DFT results

At the r2SCAN meta-GGA level, Mg2InVO6 (space group Cc) (+1% biaxial strain in the (001) plane) shows a volume per atom of 12.0 A^3/atom.
According to EAM (force field), monoclinic Ta₄Co₇Ni (space group C2/m) has a volume per atom of 13.0 A^3/atom.